Computed values

Formula	Symmetry	Theory	Nearest P–Zr separation [Å]	Shortest Zr-Zr interatomic distance [Å]
hexagonal zirconium monophosphide	P63/mmc	rev-vdW-DF2	2.581	3.369